DFT (r2SCAN) run on trigonal MnNi2Sn2 [P-3m1, #164] finished: magnetic moment = 0.00 μB/atom
DFT (r2SCAN) run on HfPtGa [F-43m] finished: magnetic moment = 0.24 μB/atom
r2SCAN+rVV10 run on hexagonal ZnSi2CN2 [P6_3mc, #186] finished: magnetic moment = 0.00 μB/atom
DFT (r2SCAN) run on tetragonal Y3NiSb3 [I-4m2, #119] finished: magnetic moment = 0.00 μB/atom
DFT (r2SCAN) run on hexagonal Re2B2C [P6_3/mmc, #194] finished: magnetic moment = 0.00 μB/atom
r2SCAN+rVV10 run on rhombohedral Rb8H3O [R-3m, #166] finished: magnetic moment = 0.00 μB/atom
DFT (r2SCAN) run on tetragonal LaThRu2 [I-4m2, #119] finished: magnetic moment = 0.00 μB/atom
HSEsol run on tetragonal ordered Hg0.75Zn0.25Se [I-42m, #121] finished: magnetic moment = 0.00 μB/atom
DFT (r2SCAN) run on cubic LaRhGe3 [Pm-3n, #223] finished: magnetic moment = 0.00 μB/atom
DFT (r2SCAN) run on orthorhombic sodium aluminate (NaAlO2) [Pbca, #61] finished: magnetic moment = 0.00 μB/atom
hybrid DFT (HSE06) run on ferroelectric lithium tantalate finished: magnetic moment = 0.00 μB/atom
DFT (r2SCAN) run on tetragonal Zr2GeO2S [P4/nmm, #129] finished: magnetic moment = 0.00 μB/atom
DFT (r2SCAN) run on tetragonal Ba4RuO6 [I4/mmm, #139] (remark: the magnetic order is undecided) finished: magnetic moment = 0.18 μB/atom
DFT (r2SCAN) run on cubic Co3Ni [Pm-3m, #221] finished: magnetic moment = 1.57 μB/atom
DFT (r2SCAN) run on Ag2Sb2O7 [Fd-3m] (remark: the magnetic order is undecided) finished: magnetic moment = 0.15 μB/atom
r2SCAN+U run on monoclinic Li4Cr2Si3O10 [C2/c, #15] finished: magnetic moment = 0.00 μB/atom
DFT (r2SCAN) run on orthorhombic HgAl2Te4 [Pmn2_1, #31] finished: magnetic moment = 0.00 μB/atom
DFT (r2SCAN) run on orthorhombic TiTaAuB [Cmcm, #63] finished: magnetic moment = 0.00 μB/atom
DFT (r2SCAN) run on Li2CaMgAl2N4 [P1] finished: magnetic moment = 0.00 μB/atom
DFT (r2SCAN) run on orthorhombic Pd5Ag4Al [Cmmm, #65] finished: magnetic moment = 0.00 μB/atom
DFT (r2SCAN) run on Ba2OsO6 [P-3m1] finished: magnetic moment = 0.00 μB/atom
DFT (r2SCAN) run on hexagonal Cs3GdLu2O6 [P6_3/mcm, #193] (remark: the magnetic order is undecided) finished: magnetic moment = 0.58 μB/atom
DFT (r2SCAN) run on rhombohedral Fe6Ga [R-3m, #166] finished: magnetic moment = 2.17 μB/atom
hybrid DFT (HSE06) run on orthorhombic Cs3K(SO4)Te [Pmn2_1, #31] finished: magnetic moment = 0.00 μB/atom
DFT (r2SCAN) run on hexagonal WOs3 [P6_3/mmc, #194] finished: magnetic moment = 0.00 μB/atom
DFT (r2SCAN) run on hexagonal Zr3Nb2Ga3B [P6_3/mcm, #193] finished: magnetic moment = 0.00 μB/atom
r2SCAN+rVV10 run on orthorhombic titanium orthosilicate (TiSiO4) [Cmmm, #65] finished: magnetic moment = 0.00 μB/atom
r2SCAN+rVV10 run on CsLa3Eu2 [P-3m1] finished: magnetic moment = 0.00 μB/atom
DFT (PBEsol) run on rhombohedral KY4In2N3 [R-3m, #166] finished: magnetic moment = 0.00 μB/atom
DFT (r2SCAN) run on rhombohedral Au2Zr5N4 [R-3m, #166] finished: magnetic moment = 0.00 μB/atom
DFT (r2SCAN) run on MgZnTa2Nb2O12 [Cm] finished: magnetic moment = 0.00 μB/atom
r2SCAN+rVV10 run on triclinic CsTh2I5 [P-1, #2] finished: magnetic moment = 0.00 μB/atom